Crystal; Space group; System; Method; Result
LaPt₃B; P4mm, tetragonal; -; SevenNet-0 (machine-learned potential); "elastic modulus C44 28.09 GPa; Poisson's ratio νH in the Hill approximation 0.399"
MnHgTe₂(112̄0) surface; R3̄m, rhombohedral; 5.7 Å slab; HSEsol; maximum site-projected spin moment 4.242 Bohr magnetons